Simulation summary

| formula | space group | theory | G-modulus [GPa] | Young's modulus E [GPa] | Poisson's ratio σ | D_calc [g/cm3] | bulk modulus under hydrostatic loading [GPa] | universal anisotropy index A^U |
|---|---|---|---|---|---|---|---|---|
| tetragonal Hf2Pt2AlBi | No. 122 | DFT-r2SCAN | 64.6 | 168 | 0.30 | 12.9 | 141 | 0.10 |